Computed values

Crystal, Space group, System, Theory, Maximum long-time d-shell magnetic moment in the paramagnetic phase [Bohr magnetons], Maximum instantaneous local moment of a d shell [Bohr magnetons]
Y2CoS2Te2O14, P-1, "Lu substituting for Y, 1 in 4", PBEsol+DMFT, 2.862, 2.889